Calculated properties

We ran PET-OMAD-S (machine-learned potential) on ordered In0.5Ga0.5Sb0.75As0.25 (space group R3m) and found that its elastic tensor component C44 is 20.05 GPa, its Poisson's ratio ν_H in the Hill approximation is 0.288, its theoretical Vickers hardness (H_v, empirical model) is 3.375 GPa, its polycrystalline longitudinal sound velocity is 3.667 km/s, its transverse elastic wave velocity in the polycrystal is 2.001 km/s and its Debye temperature from elastic constants is 213.6 K.

We ran r2SCAN+D3(BJ) on AuCu2S2 (space group I4/mmm) (at the lattice parameters of AuAg2S2) and found that its average distance from each atom to its closest neighbor is 2.423 Å and its average Cu-site bond length (4 nearest neighbors) is 2.560 Å.

We ran r2SCAN+rVV10 on HgMnCl6 (space group C2/m) and found that its net spin moment is 0.38 μ_B/atom.

We ran PBEsol+U+SOC on C4H12CuN2O4 (space group P2_1/c) (under 2 GPa pressure) (remark: doubtful) and found that its directionally averaged hole effective mass (harmonic mean) is 4.227 m0.

We ran GFN1-xTB (tight binding) on Ge8SiC7 (space group P3m1) (under 1.5 GPa pressure) and found that its computed band gap is 0.00 eV.

When Co3Fe5 (space group Pmm2) is calculated with HSE06, the DOS within ~0.2 eV of E_F is 0.328 states/eV per atom, the electron spin polarization in an energy window around E_F is -36.98 % and the highest spin magnetic moment among all atomic sites is 3.188 μ_B.

We ran HSEsol on CsRbMgCrH6 (space group P3m1) (spins alternating (10-11) planes) and found that its net spin moment is 0.00 μ_B/atom.

When CuSnSb2 (space group I-42d) is calculated with BEEF-vdW, the DOS within ~0.2 eV of E_F is 0.563 states/eV per atom.

When Fr3HF2 (space group P-3m1) is calculated with HSE06, the computed smallest valence-to-conduction band gap at the same k-point is 3.983 eV, the arithmetic mean of the Voigt and Reuss shear moduli is 8.40 GPa, the Young's modulus (Voigt–Reuss–Hill average) is 21.45 GPa, the elastic tensor component C11 is 26.59 GPa, the elastic tensor component C12 is 10.17 GPa and the elastic tensor component C13 is 11.48 GPa.

When ZrMo3S8 (space group Imm2) (-2% biaxial strain in the (010) plane) is calculated with GFN1-xTB (tight binding) (remark: doubtful: it relaxed to a cell whose proportions differ from the given one's by over 8%), the atomic volume is 18.1 Å³ per atom.

We ran r²SCAN on ordered Ag2FeSnSe3.5S0.5 (space group Pm) (under 4 GPa pressure) and found that its highest spin magnetic moment among all atomic sites is 3.318 μ_B.

We ran HSE06 on BeAs2 (space group C2/c) (under 12 GPa pressure) and found that its unit-cell parameter a is 10.24 Å, its b is 10.24 Å, its c is 8.029 Å, its ρ_calc is 5.291 g/cc, its average distance from each atom to its closest neighbor is 2.132 Å and its shortest Be–neighbor distance in the first coordination shell is 2.111 Å.

When CdHgSe2 (space group I-42d) is calculated with vdW-DF3-opt2, the atomic volume is 29.3 Å³ per atom.

When Ga5NPAs3 (space group Cm) (under 6 GPa pressure) is calculated with PBEsol, the atomic volume is 18.3 Å³ per atom.

We ran r2SCAN+D3(BJ) on yttrium tribromide (YBr3) (space group R-3) and found that its computed smallest valence-to-conduction band gap at the same k-point is 4.529 eV.

We ran r²SCAN on ordered Hf0.5Zr0.5W2 (space group F-43m) (at the lattice parameters of HfZrCo4) and found that its DOS within ~0.2 eV of E_F is 0.341 states/eV per atom.

When RuIn3 (space group P4_2/mnm) ((110)-plane biaxial strain: +3%, cell clamped out of plane) is calculated with r²SCAN (remark: doubtful: two programs disagree under PBEsol), the elastic strain energy is 24.94 meV per atom.

We ran HSEsol on NbW3S4Se4 (space group Imm2) (+3% uniaxial strain along [001]) and found that its DOS within ~0.4 eV of E_F is 0.238 states/eV per atom.

We ran r²SCAN on V2NbCo3 (space group P4/mmm) (remark: doubtful: it relaxed to a cell whose proportions differ from the given one's by over 8%) and found that its atomic volume is 12.9 Å³ per atom.

When Hf2Ti2MoIr3 (space group I-4m2) (under biaxial strain of -0.5% in the (001) plane) is calculated with r²SCAN, the elastic strain energy is 1.213 meV per atom and the mean biaxial stress (tension positive) is -2.072 GPa.

When Ti3Pt (space group Cmcm) is calculated with PBEsol (remark: without LO-TO splitting), the maximum zone-center phonon frequency (no LO-TO splitting) is 278 cm-1.

We ran r²SCAN on ordered Sc0.25Al0.75N (space group R3m) and found that its bulk modulus B is 189 GPa.

We ran HSEsol on Pd4In2SnSb (space group Pm) and found that its computed band gap is 0.00 eV.

When URhIn (space group P-62m) ((0001)-plane biaxial strain: +1.5%, cell clamped out of plane) is calculated with HSE06, the computed band gap is 0.00 eV.